Simulation summary

* RbHf4Ta2N9 [No. 65]: r2SCAN heat of formation -1.41 eV/atom
* BiCdO2Br [P21/m]: r²SCAN+D4 heat of formation -1.31 eV/atom